Computed values

zirconium molybdenum telluride (ZrMoTe4) (Cm), two-dimensional structure, 1L / r2SCAN+rVV10 / formation energy per atom: -0.4 eV per atom
ZrFeNiPd3 (R3m) / r²SCAN / formation energy per atom: -0.2 eV per atom
Ti4N4SO (Cm) / SevenNet-0 (machine-learned potential) / formation energy per atom: -1.6 eV per atom
PtSn2Se4S2 (C2/m) / PET-OMat-S+D3(BJ) (machine-learned potential) (remark: doubtful: it relaxed to a cell whose proportions differ from the given one's by over 8%) / formation energy per atom: -0.4 eV per atom